Relaxed structures from a DFT study of the reaction O-H* + ScCp3 → O-Sc(C5H5)2* + CpH (first ligand exchange) on α-cristobalite SiO2(101) with 4.9 single silanols per nm²

They can include metastable forms, forms that only their symmetry keeps from distorting, and reference structures, such as a clean host or a free molecule. Many lattices were held, and may come from another functional. Learned potentials proposed many of the starting structures, and made any amorphous part.

A slab (15 C, 31 H, 64 O, 1 Sc and 32 Si atoms), relaxed in r2SCAN+rVV10 with the first 40 atoms held:
143
Lattice="12.8567 0 0 -2.0524 12.6918 0 0 0 27.5" pbc="T T F"
H 7.08 2.814 6
H 3.353 5.987 6
H -0.375 9.16 6
H 8.755 12.333 6
H 1.73 0.184 6.474
H 10.859 3.357 6.474
H 7.132 6.53 6.474
H 3.405 9.703 6.474
O 5.86 1.102 7.332
O 2.133 4.275 7.332
O 11.262 7.448 7.332
O 7.535 10.621 7.332
Si 6.589 2.542 7.355
Si 2.862 5.715 7.355
Si -0.866 8.888 7.355
Si 8.264 12.061 7.355
Si 2.254 0.295 7.843
O 9.267 0.518 7.773
Si 11.383 3.467 7.843
O 5.539 3.691 7.773
Si 7.656 6.64 7.843
O 1.812 6.864 7.773
Si 3.929 9.813 7.843
O 10.941 10.037 7.773
O 0 2.816 7.898
O 9.129 5.989 7.898
O 5.402 9.162 7.898
O 1.675 12.335 7.898
Si 5.232 0.017 8.345
O 2.383 1.84 8.29
Si 1.505 3.19 8.345
O 11.512 5.013 8.29
Si 10.634 6.363 8.345
O 7.785 8.186 8.29
Si 6.907 9.536 8.345
O 4.058 11.358 8.29
O 7.806 2.577 8.414
O 4.078 5.75 8.414
O 0.351 8.923 8.414
O 9.481 12.096 8.414
Si 1.645 8.062 8.848
Si 10.777 11.237 8.85
Si 9.108 1.72 8.852
O 10.409 2.676 8.867
Si 5.379 4.898 8.862
O 6.686 5.845 8.863
O 2.952 9.016 8.868
O -0.774 12.191 8.865
O 1.528 3.832 9.821
O 10.664 7.002 9.822
O 6.983 10.171 9.822
O 5.222 0.623 9.851
O 1.407 7.455 10.324
O 10.547 10.659 10.336
O 8.928 1.148 10.356
O 5.197 4.39 10.39
O 0.112 2.126 11.232
O 9.252 5.299 11.238
O 5.525 8.453 11.161
Si 4.587 0.378 11.32
Si 0.868 3.559 11.261
Si 10.008 6.736 11.266
Si 6.317 9.862 11.251
O 1.702 11.684 11.308
O -0.175 4.743 11.606
O 8.967 7.92 11.606
O 5.269 11.059 11.562
O 3.635 1.615 11.725
Si 1.922 7.644 11.845
Si 9.417 1.339 11.888
Si 5.668 4.595 11.932
Si 11.063 10.833 11.861
O 3.402 7.02 12.001
O -0.337 10.165 12.019
O 10.893 0.742 12.136
O 7.139 3.971 12.158
O 2.054 9.207 12.22
O 9.483 2.893 12.315
Si 4.903 7.515 12.333
O -1.642 12.394 12.255
O 5.789 0.319 12.415
Si 12.452 1.089 12.375
O 2.034 3.601 12.375
Si 8.696 4.302 12.394
O 5.765 6.144 12.397
O 11.174 6.765 12.384
O 7.438 9.874 12.411
Si 1.189 10.565 12.37
Si -0.383 5.877 12.747
Si 5.08 12.175 12.702
O 8.375 0.506 12.818
Si 3.361 2.79 12.814
O 0.909 6.85 12.828
Si 8.782 9.031 12.779
O 10.011 10.08 12.825
O 4.633 3.785 12.873
O 5.013 8.455 13.657
O -0.18 1.774 13.836
O 8.917 5.006 13.849
O 1.37 11.169 13.857
H 5.009 10.369 14.02
O 4.939 11.346 14.131
H 0.716 1.714 14.202
H 9.833 5.052 14.162
O -0.749 5.171 14.168
H 8.489 7.367 14.234
O 8.647 8.319 14.221
O 2.965 2.212 14.275
H -0.361 4.306 14.348
H 6.546 1.767 14.398
H 4.541 8.236 14.501
H 1.796 10.6 14.527
H 7.831 11.644 14.553
H 3.649 1.832 14.846
H 4.531 0.066 15.016
C 6.275 1.422 15.388
H 1.423 8.415 15.384
C 7.562 11.627 15.602
C 5.178 0.58 15.718
H 3.634 6.949 15.823
C 2.318 8.762 15.888
H 7.123 9.482 15.953
C 3.505 7.993 16.092
H 9.803 1.074 16.176
C 7.176 10.49 16.34
Sc 5.164 11.967 16.252
C 9.556 0.059 16.453
C 2.494 9.999 16.492
C 6.936 1.767 16.583
H 1.734 10.763 16.592
H 7.803 2.406 16.664
C 4.406 8.765 16.821
C 3.824 10.054 17.041
C 5.169 0.421 17.122
H 5.37 8.435 17.184
C 6.263 1.138 17.654
C 6.894 10.908 17.664
C 7.097 12.304 17.736
H 2.413 12.524 17.694
H 4.064 10.645 17.934
H 6.577 10.27 18.478
H 9.024 0.23 18.614
H 6.525 1.211 18.701

A slab (15 C, 31 H, 64 O, 1 Sc and 32 Si atoms), relaxed in r2SCAN+rVV10 with the first 40 atoms held:
143
Lattice="12.8567 0 0 -2.0524 12.6918 0 0 0 27.5" pbc="T T F"
H 7.08 2.814 6
H 3.353 5.987 6
H -0.375 9.16 6
H 8.755 12.333 6
H 1.73 0.184 6.474
H 10.859 3.357 6.474
H 7.132 6.53 6.474
H 3.405 9.703 6.474
O 5.86 1.102 7.332
O 2.133 4.275 7.332
O 11.262 7.448 7.332
O 7.535 10.621 7.332
Si 6.589 2.542 7.355
Si 2.862 5.715 7.355
Si -0.866 8.888 7.355
Si 8.264 12.061 7.355
Si 2.254 0.295 7.843
O 9.267 0.518 7.773
Si 11.383 3.467 7.843
O 5.539 3.691 7.773
Si 7.656 6.64 7.843
O 1.812 6.864 7.773
Si 3.929 9.813 7.843
O 10.941 10.037 7.773
O 0 2.816 7.898
O 9.129 5.989 7.898
O 5.402 9.162 7.898
O 1.675 12.335 7.898
Si 5.232 0.017 8.345
O 2.383 1.84 8.29
Si 1.505 3.19 8.345
O 11.512 5.013 8.29
Si 10.634 6.363 8.345
O 7.785 8.186 8.29
Si 6.907 9.536 8.345
O 4.058 11.358 8.29
O 7.806 2.577 8.414
O 4.078 5.75 8.414
O 0.351 8.923 8.414
O 9.481 12.096 8.414
Si 9.109 1.723 8.841
O 10.409 2.678 8.865
Si 5.38 4.892 8.855
O 6.681 5.849 8.864
Si 1.649 8.066 8.858
O 2.955 9.019 8.867
Si 10.775 11.238 8.852
O -0.772 12.186 8.867
O 5.254 0.618 9.846
O 1.541 3.806 9.835
O 10.663 7.005 9.823
O 6.923 10.177 9.826
O 8.923 1.134 10.328
O 10.516 10.681 10.346
O 5.208 4.31 10.353
O 1.444 7.509 10.362
O 0.134 2.074 11.227
O 9.24 5.296 11.218
O 5.521 8.451 11.211
Si 4.604 0.34 11.296
Si 0.895 3.506 11.28
Si 10.015 6.718 11.267
Si 6.282 9.879 11.272
O 1.747 11.625 11.264
O -0.144 4.691 11.632
O 8.981 7.9 11.635
O 3.602 1.551 11.662
O 5.24 11.051 11.664
Si 9.439 1.335 11.845
Si 5.701 4.499 11.887
Si 1.934 7.663 11.9
Si 11.051 10.811 11.867
O -0.342 10.147 11.96
O 10.897 0.685 12.064
O 7.177 3.888 12.121
O 3.42 7.063 12.075
O 9.571 2.892 12.248
O 5.802 6.06 12.286
O -1.642 12.359 12.327
O 5.766 0.31 12.425
Si 12.436 1.057 12.37
O 2.051 3.512 12.41
Si 8.726 4.264 12.364
O 11.187 6.722 12.381
Si 4.961 7.436 12.354
O 2.024 9.213 12.361
O 7.451 9.907 12.388
Si 1.163 10.577 12.364
O 8.366 0.575 12.776
Si 3.396 2.697 12.797
O 4.663 3.699 12.833
Si -0.368 5.838 12.756
O 0.916 6.818 12.834
Si 8.755 9.033 12.771
O 10.033 10.021 12.844
Si 5.09 12.227 12.764
O -0.262 1.79 13.816
O 8.952 4.941 13.83
O 5.119 8.156 13.804
O 1.275 11.218 13.852
H 0.947 12.116 13.983
O 3.11 2.003 14.235
H 9.864 4.916 14.16
O -0.749 5.139 14.178
H 6.006 8.163 14.189
O 8.393 8.341 14.2
H 0.539 1.612 14.323
H 6.314 1.721 14.291
O 5.061 11.587 14.271
H -0.386 4.263 14.352
H 8.744 7.458 14.37
H 4.69 10.698 14.37
H 7.849 11.78 14.467
H 3.846 1.872 14.863
H 9.266 1.653 14.97
C 6.169 1.593 15.354
C 7.76 12.232 15.446
H 3.655 9.527 15.532
H 2.598 12.634 15.504
C 9.472 0.892 15.708
C 5.262 0.691 15.992
H 7.589 3.071 16.176
H 6.246 9.183 16.245
C 6.824 2.327 16.349
C 4.133 9.907 16.429
Sc 5.415 12.283 16.562
C 7.958 11.583 16.675
C 5.486 9.708 16.809
H 8.208 10.54 16.803
C 9.458 1.066 17.107
C 5.388 0.884 17.384
H 2.454 10.923 17.44
C 3.487 10.61 17.453
C 6.381 1.862 17.604
H 9.252 1.985 17.635
C 7.713 12.517 17.707
C 5.655 10.272 18.088
H 4.825 0.381 18.154
C 4.432 10.865 18.474
H 6.704 2.226 18.57
H 6.558 10.249 18.678
H 7.782 12.331 18.77
H 4.242 11.373 19.41

A slab (15 C, 31 H, 64 O, 1 Sc and 32 Si atoms), relaxed in r2SCAN+rVV10 with the first 40 atoms held:
143
Lattice="12.8567 0 0 -2.0524 12.6918 0 0 0 27.5" pbc="T T F"
H 7.08 2.814 6
H 3.353 5.987 6
H -0.375 9.16 6
H 8.755 12.333 6
H 1.73 0.184 6.474
H 10.859 3.357 6.474
H 7.132 6.53 6.474
H 3.405 9.703 6.474
O 5.86 1.102 7.332
O 2.133 4.275 7.332
O 11.262 7.448 7.332
O 7.535 10.621 7.332
Si 6.589 2.542 7.355
Si 2.862 5.715 7.355
Si -0.866 8.888 7.355
Si 8.264 12.061 7.355
Si 2.254 0.295 7.843
O 9.267 0.518 7.773
Si 11.383 3.467 7.843
O 5.539 3.691 7.773
Si 7.656 6.64 7.843
O 1.812 6.864 7.773
Si 3.929 9.813 7.843
O 10.941 10.037 7.773
O 0 2.816 7.898
O 9.129 5.989 7.898
O 5.402 9.162 7.898
O 1.675 12.335 7.898
Si 5.232 0.017 8.345
O 2.383 1.84 8.29
Si 1.505 3.19 8.345
O 11.512 5.013 8.29
Si 10.634 6.363 8.345
O 7.785 8.186 8.29
Si 6.907 9.536 8.345
O 4.058 11.358 8.29
O 7.806 2.577 8.414
O 4.078 5.75 8.414
O 0.351 8.923 8.414
O 9.481 12.096 8.414
Si 9.108 1.722 8.842
Si 10.776 11.24 8.848
O 10.408 2.678 8.865
Si 5.378 4.89 8.852
O 6.68 5.847 8.866
Si 1.65 8.066 8.857
O 2.955 9.02 8.867
O -0.771 12.187 8.867
O 5.268 0.645 9.832
O 1.553 3.819 9.829
O 10.643 6.998 9.829
O 6.918 10.166 9.831
O 8.931 1.123 10.328
O 5.186 4.289 10.341
O 10.526 10.685 10.342
O 1.457 7.51 10.364
O 0.146 2.095 11.214
O 1.83 11.604 11.236
Si 4.633 0.346 11.28
Si 0.912 3.522 11.277
O 9.247 5.326 11.287
Si 10.027 6.745 11.299
O 5.571 8.45 11.286
Si 6.322 9.885 11.302
O -0.117 4.708 11.64
O 3.588 1.516 11.659
O 9.013 7.94 11.682
O 5.274 11.065 11.679
Si 9.475 1.339 11.834
Si 11.103 10.831 11.845
Si 5.712 4.456 11.865
Si 1.961 7.655 11.898
O -0.289 10.164 11.905
O 10.931 0.679 12.046
O 7.187 3.829 12.047
O 3.444 7.038 12.069
O 9.607 2.897 12.216
Si 12.469 1.062 12.349
O 5.807 6.011 12.277
Si 1.212 10.574 12.333
O -1.578 12.385 12.288
O 5.807 0.364 12.397
O 2.074 3.507 12.404
Si 8.716 4.241 12.371
O 11.226 6.744 12.38
Si 4.988 7.399 12.374
O 2.069 9.206 12.362
O 7.512 9.947 12.386
Si 5.12 12.265 12.747
O 8.418 0.585 12.797
Si 3.404 2.672 12.786
O 4.692 3.646 12.83
Si -0.342 5.852 12.77
O 0.95 6.825 12.846
Si 8.822 9.092 12.813
O 10.108 10.069 12.855
O -0.241 1.78 13.805
O 5.262 8.102 13.81
O 1.309 11.235 13.813
O 8.811 4.822 13.88
H 0.931 12.113 13.942
O 3.113 1.972 14.225
H 9.685 5.065 14.213
O -0.7 5.154 14.193
H 0.564 1.613 14.308
H -0.4 4.248 14.331
O 8.637 8.488 14.3
O 5.045 11.676 14.271
H 7.806 8.03 14.471
H 4.394 10.979 14.473
H 7.867 11.734 14.508
H 6.115 1.671 14.559
H 4.729 7.948 14.6
H 3.827 1.883 14.877
H 3.228 9.456 15.013
H 9.53 1.606 15.216
C 7.759 12.104 15.519
C 6.006 1.413 15.606
H 2.481 12.401 15.61
H 5.834 9.629 15.804
C 9.594 0.761 15.889
C 3.605 9.631 16.02
C 5.166 0.398 16.155
C 4.959 9.813 16.417
Sc 5.447 12.292 16.479
H 7.442 2.804 16.565
C 6.716 2.009 16.665
H 7.906 10.25 16.734
C 7.767 11.322 16.69
H 1.711 9.674 17.169
C 2.792 9.735 17.162
C 9.498 0.81 17.301
C 5.37 0.385 17.55
C 4.959 10.063 17.818
C 7.567 12.187 17.794
C 6.343 1.36 17.863
H 9.344 1.698 17.897
H 2.836 12.408 18.245
C 3.618 9.994 18.26
H 5.832 10.076 18.457
H 7.523 11.893 18.834
H 6.719 1.586 18.852
H 3.291 10.14 19.283

A slab (15 C, 31 H, 64 O, 1 Sc and 32 Si atoms), relaxed in r2SCAN+rVV10 with the first 40 atoms held:
143
Lattice="12.8567 0 0 -2.0524 12.6918 0 0 0 27.5" pbc="T T F"
H 7.08 2.814 6
H 3.353 5.987 6
H -0.375 9.16 6
H 8.755 12.333 6
H 1.73 0.184 6.474
H 10.859 3.357 6.474
H 7.132 6.53 6.474
H 3.405 9.703 6.474
O 5.86 1.102 7.332
O 2.133 4.275 7.332
O 11.262 7.448 7.332
O 7.535 10.621 7.332
Si 6.589 2.542 7.355
Si 2.862 5.715 7.355
Si -0.866 8.888 7.355
Si 8.264 12.061 7.355
Si 2.254 0.294 7.843
O 9.266 0.518 7.774
Si 11.383 3.467 7.843
O 5.539 3.691 7.774
Si 7.656 6.64 7.843
O 1.812 6.864 7.774
Si 3.929 9.813 7.843
O 10.942 10.037 7.774
O 0 2.816 7.898
O 9.129 5.989 7.898
O 5.402 9.162 7.898
O 1.675 12.335 7.898
Si 5.232 0.017 8.345
O 2.383 1.84 8.29
Si 1.505 3.19 8.345
O 11.512 5.013 8.29
Si 10.634 6.363 8.345
O 7.785 8.186 8.29
Si 6.907 9.536 8.345
O 4.058 11.358 8.29
O 7.806 2.577 8.414
O 4.078 5.75 8.414
O 0.351 8.923 8.414
O 9.48 12.096 8.414
Si 9.106 1.724 8.833
O 10.411 2.672 8.868
Si 5.381 4.894 8.855
O 6.682 5.851 8.866
Si 1.646 8.066 8.855
O 2.957 9.014 8.869
Si 10.776 11.239 8.853
O -0.772 12.189 8.868
O 5.27 0.613 9.848
O 10.672 7.014 9.819
O 6.947 10.152 9.837
O 1.547 3.771 9.853
O 8.869 1.134 10.309
O 10.534 10.681 10.347
O 5.214 4.338 10.365
O 1.41 7.503 10.351
O 9.304 5.265 11.201
O 5.532 8.445 11.242
Si 4.63 0.324 11.302
O 0.169 2.073 11.336
Si 0.943 3.493 11.323
Si 10.045 6.704 11.268
Si 6.329 9.854 11.293
O 1.781 11.608 11.261
O 3.629 1.533 11.672
O -0.086 4.69 11.663
O 8.985 7.853 11.661
O 5.291 11.037 11.665
Si 9.438 1.315 11.804
O 10.881 0.611 11.931
Si 5.725 4.504 11.895
Si 1.936 7.648 11.875
Si 11.07 10.809 11.87
O 3.414 7.003 11.98
O -0.315 10.158 11.96
O 7.212 3.907 12.093
O 9.599 2.862 12.232
Si 8.767 4.245 12.344
Si 4.929 7.422 12.341
O 2.056 9.194 12.338
O 5.792 0.284 12.434
Si 12.381 1.025 12.389
O 2.114 3.502 12.441
O 5.788 6.055 12.359
O 11.222 6.712 12.374
O 7.489 9.856 12.414
Si 1.196 10.563 12.364
O -1.66 12.349 12.357
O 8.377 0.583 12.769
Si 3.451 2.67 12.82
O 4.722 3.672 12.843
Si -0.336 5.839 12.775
Si 8.805 8.991 12.806
O 10.063 10.003 12.836
Si 5.123 12.211 12.757
O 0.943 6.827 12.853
O 12.398 1.749 13.843
O 8.977 4.919 13.814
O 5.041 8.234 13.751
O 1.331 11.187 13.855
H 0.966 12.065 14.021
H 9.892 4.95 14.136
O -0.722 5.153 14.201
H 7.959 11.778 14.163
O 3.258 1.973 14.266
H 8.573 7.362 14.31
O 8.619 8.324 14.268
H 4.982 10.585 14.281
O 5.127 11.543 14.257
H 6.354 1.64 14.366
H -0.323 4.296 14.398
H 11.85 1.348 14.537
H 4.907 7.777 14.587
H 9.424 1.628 14.851
H 4.011 1.93 14.874
C 7.971 12.186 15.164
C 6.334 1.502 15.439
C 9.724 0.838 15.523
H 3.723 9.648 15.599
H 2.718 12.612 15.745
H 6.397 9.157 15.894
H 7.889 2.927 16.105
C 5.482 0.619 16.168
C 8.27 11.476 16.336
C 7.131 2.199 16.356
H 8.526 10.427 16.381
C 4.346 9.894 16.451
Sc 5.685 12.203 16.49
C 5.737 9.634 16.609
C 9.831 0.938 16.928
C 8.126 12.357 17.43
C 5.778 0.788 17.536
H 9.678 1.83 17.517
C 6.824 1.729 17.649
C 3.885 10.534 17.605
H 2.872 10.872 17.766
C 6.11 10.106 17.883
H 7.089 10.023 18.327
H 5.293 0.295 18.364
C 4.982 10.707 18.482
H 8.292 12.117 18.472
H 7.271 2.067 18.575
H 4.95 11.157 19.466

A slab (16 H, 64 O and 32 Si atoms), relaxed in r2SCAN+rVV10 with the first 40 atoms held:
112
Lattice="12.8567 0 0 -2.0524 12.6918 0 0 0 27.5" pbc="T T F"
H 7.08 2.814 6
H 3.353 5.987 6
H -0.375 9.16 6
H 8.755 12.333 6
H 1.73 0.184 6.474
H 10.859 3.357 6.474
H 7.132 6.53 6.474
H 3.405 9.703 6.474
O 5.86 1.102 7.332
O 2.133 4.275 7.332
O 11.262 7.448 7.332
O 7.535 10.621 7.332
Si 6.589 2.542 7.355
Si 2.862 5.715 7.355
Si -0.866 8.888 7.355
Si 8.264 12.061 7.355
Si 2.254 0.294 7.843
O 9.266 0.518 7.774
Si 11.383 3.467 7.843
O 5.539 3.691 7.774
Si 7.656 6.64 7.843
O 1.812 6.864 7.774
Si 3.929 9.813 7.843
O 10.942 10.037 7.774
O 0 2.816 7.898
O 9.129 5.989 7.898
O 5.402 9.162 7.898
O 1.675 12.335 7.898
Si 5.232 0.017 8.345
O 2.383 1.84 8.29
Si 1.505 3.19 8.345
O 11.512 5.013 8.29
Si 10.634 6.363 8.345
O 7.785 8.186 8.29
Si 6.907 9.536 8.345
O 4.058 11.358 8.29
O 7.806 2.577 8.414
O 4.078 5.75 8.414
O 0.351 8.923 8.414
O 9.48 12.096 8.414
Si 9.103 1.719 8.848
Si 10.776 11.239 8.85
O 10.411 2.669 8.867
Si 5.381 4.896 8.852
O 6.683 5.85 8.867
Si 1.646 8.066 8.854
O 2.956 9.014 8.869
O -0.772 12.19 8.869
O 5.277 0.626 9.839
O 1.559 3.793 9.843
O 10.683 7.012 9.818
O 6.939 10.154 9.836
O 8.871 1.144 10.337
O 1.404 7.5 10.348
O 10.535 10.681 10.343
O 5.205 4.345 10.364
O 9.295 5.273 11.194
Si 4.658 0.353 11.301
O 0.138 2.092 11.262
Si 0.926 3.507 11.297
Si 10.04 6.711 11.261
O 5.498 8.492 11.265
Si 6.318 9.893 11.302
O 1.815 11.632 11.29
O 3.629 1.557 11.638
O -0.101 4.701 11.644
O 8.989 7.874 11.63
O 5.305 11.096 11.662
Si 9.417 1.317 11.849
Si 5.715 4.532 11.89
Si 1.929 7.651 11.871
O -0.301 10.181 11.947
Si 11.077 10.812 11.861
O 10.881 0.645 11.969
O 3.406 7.005 11.978
O 7.196 3.93 12.099
Si 12.399 1.043 12.34
O 9.575 2.875 12.255
Si 8.754 4.262 12.345
O 5.783 6.083 12.348
Si 4.914 7.447 12.348
O 2.051 9.196 12.33
O -1.659 12.361 12.339
O 5.82 0.376 12.423
O 2.081 3.492 12.433
O 11.209 6.718 12.378
O 7.491 9.869 12.409
Si 1.21 10.576 12.369
O 8.398 0.57 12.847
Si 3.442 2.69 12.778
O 4.695 3.711 12.84
Si -0.346 5.844 12.765
O 0.933 6.83 12.849
Si 8.805 9.001 12.788
O 10.072 10.009 12.831
Si 5.103 12.225 12.811
O 12.518 1.806 13.781
O 8.963 4.967 13.802
O 5.007 8.218 13.782
O 1.32 11.173 13.871
H 1.128 12.105 14.018
H 9.872 4.967 14.139
O 3.275 1.97 14.232
O -0.711 5.132 14.186
O 8.629 8.296 14.232
H -0.365 4.24 14.313
H 8.638 7.332 14.251
H 4.782 10.617 14.311
O 4.957 11.564 14.276
H 12.505 1.261 14.572
H 5.033 7.696 14.587
H 4.048 1.994 14.803

A slab (10 C, 25 H, 64 O, 1 Sc and 32 Si atoms), relaxed in r2SCAN+rVV10 with the first 40 atoms held:
132
Lattice="12.8567 0 0 -2.0524 12.6918 0 0 0 27.5" pbc="T T F"
H 7.08 2.814 6
H 3.353 5.987 6
H -0.375 9.16 6
H 8.755 12.333 6
H 1.73 0.184 6.474
H 10.859 3.357 6.474
H 7.132 6.53 6.474
H 3.405 9.703 6.474
O 5.86 1.102 7.332
O 2.133 4.275 7.332
O 11.262 7.448 7.332
O 7.535 10.621 7.332
Si 6.589 2.542 7.355
Si 2.862 5.715 7.355
Si -0.866 8.888 7.355
Si 8.264 12.061 7.355
Si 2.254 0.295 7.843
O 9.267 0.518 7.773
Si 11.383 3.467 7.843
O 5.539 3.691 7.773
Si 7.656 6.64 7.843
O 1.812 6.864 7.773
Si 3.929 9.813 7.843
O 10.941 10.037 7.773
O 0 2.816 7.898
O 9.129 5.989 7.898
O 5.402 9.162 7.898
O 1.675 12.335 7.898
Si 5.232 0.017 8.345
O 2.383 1.84 8.29
Si 1.505 3.19 8.345
O 11.512 5.013 8.29
Si 10.634 6.363 8.345
O 7.785 8.186 8.29
Si 6.907 9.536 8.345
O 4.058 11.358 8.29
O 7.806 2.577 8.414
O 4.078 5.75 8.414
O 0.351 8.923 8.414
O 9.481 12.096 8.414
Si 9.103 1.716 8.86
O 10.406 2.673 8.867
Si 5.376 4.891 8.859
O 6.681 5.845 8.867
Si 1.652 8.071 8.858
O 2.959 9.019 8.863
Si 10.783 11.237 8.858
O -0.777 12.2 8.862
O 5.268 0.649 9.822
O 1.492 3.854 9.811
O 10.632 6.99 9.832
O 6.947 10.202 9.808
O 8.895 1.146 10.365
O 5.171 4.332 10.366
O 1.464 7.552 10.378
O 10.619 10.661 10.36
Si 4.536 0.446 11.241
O -0.043 2.265 11.243
Si 0.781 3.661 11.239
O 5.46 8.514 11.159
Si 6.229 9.942 11.217
O 9.14 5.368 11.28
Si 9.936 6.784 11.268
O 1.641 11.765 11.25
O 3.57 1.719 11.478
O 5.179 11.134 11.517
O -0.194 4.908 11.552
O 8.929 8.014 11.569
Si 9.315 1.355 11.919
Si 5.582 4.549 11.92
Si 1.877 7.836 11.923
Si 11.04 10.931 11.908
O 10.796 0.794 12.209
O 7.057 3.974 12.217
O 3.356 7.246 12.221
O -1.74 12.516 12.21
O 9.388 2.922 12.301
O 5.674 6.12 12.287
O 1.975 9.394 12.312
O -0.363 10.362 12.279
O 5.703 0.441 12.377
Si 12.346 1.198 12.385
O 1.954 3.68 12.353
Si 8.613 4.332 12.423
O 11.082 6.835 12.411
Si 4.927 7.543 12.353
O 7.36 9.988 12.372
Si 1.187 10.812 12.512
Si 3.245 2.762 12.671
Si -0.427 5.995 12.736
Si 8.696 9.138 12.717
Si 4.938 12.22 12.69
O 8.27 0.509 12.845
O 0.819 7.02 12.844
O 9.946 10.152 12.826
O 4.52 3.752 12.856
O -0.224 1.866 13.843
O 5.279 8.314 13.758
O 8.876 5.015 13.88
O 1.532 11.585 13.868
H 3.119 0.99 14.049
O 2.786 1.905 13.977
H 6.206 8.254 14.046
H 4.879 10.382 13.984
H 0.713 1.841 14.106
O -0.759 5.231 14.136
O 8.321 8.404 14.128
O 4.6 11.316 14.05
H 9.792 4.982 14.194
H -0.358 4.368 14.292
H 8.719 7.544 14.31
H 3.015 8.42 14.449
H 5.236 1.804 14.687
H 0.535 9.18 15.132
C 2.727 8.902 15.366
Sc 2.762 11.404 15.519
C 5.245 1.212 15.59
C 1.426 9.283 15.737
H 7.391 0.648 15.757
C 6.389 0.621 16.165
H 3.129 1.281 16.299
C 4.143 0.937 16.438
C 3.606 9.235 16.429
H 4.672 9.047 16.453
C 1.492 9.867 17.023
C 3.951 12.669 17.358
C 4.614 0.178 17.53
C 2.837 9.808 17.459
H 0.659 10.266 17.586
H 4.607 12.122 18.021
H 3.21 10.162 18.408
H 1.962 12.51 18.354

A slab (10 C, 25 H, 64 O, 1 Sc and 32 Si atoms), relaxed in r2SCAN+rVV10 with the first 40 atoms held:
132
Lattice="12.8567 0 0 -2.0524 12.6918 0 0 0 27.5" pbc="T T F"
H 7.08 2.814 6
H 3.353 5.987 6
H -0.375 9.16 6
H 8.755 12.333 6
H 1.73 0.184 6.474
H 10.859 3.357 6.474
H 7.132 6.53 6.474
H 3.405 9.703 6.474
O 5.86 1.102 7.332
O 2.133 4.275 7.332
O 11.262 7.448 7.332
O 7.535 10.621 7.332
Si 6.589 2.542 7.355
Si 2.862 5.715 7.355
Si -0.866 8.888 7.355
Si 8.264 12.061 7.355
Si 2.254 0.295 7.843
O 9.267 0.518 7.773
Si 11.383 3.467 7.843
O 5.539 3.691 7.773
Si 7.656 6.64 7.843
O 1.812 6.864 7.773
Si 3.929 9.813 7.843
O 10.941 10.037 7.773
O 0 2.816 7.898
O 9.129 5.989 7.898
O 5.402 9.162 7.898
O 1.675 12.335 7.898
Si 5.232 0.017 8.345
O 2.383 1.84 8.29
Si 1.505 3.19 8.345
O 11.512 5.013 8.29
Si 10.634 6.363 8.345
O 7.785 8.186 8.29
Si 6.907 9.536 8.345
O 4.058 11.358 8.29
O 7.806 2.577 8.414
O 4.078 5.75 8.414
O 0.351 8.923 8.414
O 9.481 12.096 8.414
Si 9.103 1.721 8.852
O 10.406 2.675 8.864
Si 5.372 4.888 8.869
O 6.679 5.843 8.865
Si 1.651 8.068 8.856
O 2.956 9.02 8.866
Si 10.787 11.238 8.856
O -0.775 12.2 8.863
O 5.226 0.666 9.815
O 1.537 3.883 9.795
O 10.621 6.988 9.835
O 6.959 10.163 9.822
O 8.888 1.153 10.351
O 5.155 4.34 10.379
O 1.443 7.55 10.375
O 10.668 10.651 10.364
O -0.054 2.294 11.119
Si 4.522 0.492 11.249
Si 0.806 3.672 11.209
O 5.432 8.53 11.23
Si 6.225 9.945 11.232
O 9.06 5.421 11.281
Si 9.915 6.801 11.271
O 1.657 11.774 11.286
O 3.53 1.718 11.534
O -0.184 4.917 11.5
O 5.208 11.18 11.458
O 8.958 8.07 11.576
Si 9.313 1.401 11.895
Si 1.854 7.788 11.925
Si 11.026 10.987 11.912
Si 5.531 4.536 11.95
O -1.754 12.58 12.141
O 10.798 0.852 12.176
O 7.016 3.966 12.234
O 3.327 7.21 12.214
O 5.715 0.466 12.346
Si 12.345 1.274 12.297
O 9.379 2.973 12.253
O 5.642 6.111 12.324
O 1.947 9.358 12.316
O 1.923 3.644 12.366
Si 8.565 4.358 12.416
O 11.061 6.799 12.416
Si 4.889 7.532 12.401
O 7.343 9.998 12.401
O -0.376 10.462 12.398
Si 1.198 10.775 12.473
Si 4.966 12.253 12.645
Si -0.446 5.952 12.718
Si 8.699 9.175 12.736
O 8.28 0.557 12.822
Si 3.197 2.714 12.793
O 0.783 7.003 12.849
O 9.929 10.225 12.827
O 4.477 3.74 12.89
O -0.196 2.005 13.72
O 5.162 8.281 13.831
O 8.843 5.019 13.881
O 1.672 11.47 13.912
H 0.746 1.95 13.989
H 4.906 10.487 14.048
H 2.646 11.4 14.034
O 4.58 11.399 13.988
O 2.767 1.862 14.069
H -0.439 4.217 14.137
O -0.746 5.134 14.092
H 9.756 4.961 14.196
H 6.07 8.224 14.166
O 8.373 8.436 14.15
H 8.779 7.578 14.321
H -1.821 12.327 14.505
H 6.077 1.315 14.604
H -0.327 10.305 15.409
C -1.272 12.316 15.43
C 5.544 1.259 15.541
Sc 3.151 0.507 15.556
H 4.66 3.288 15.663
C -0.501 11.243 15.919
C 4.812 2.316 16.11
H 0.288 1.606 16.323
H 3.899 11.884 16.281
C 5.468 0.147 16.422
C 0.806 0.659 16.394
C 0.011 11.608 17.18
C 4.267 1.864 17.332
C 1.595 0.219 17.478
C 4.694 0.53 17.533
H 0.644 10.998 17.808
H 3.648 2.445 18.003
H 1.804 0.777 18.379
H 2.398 12.599 18.382
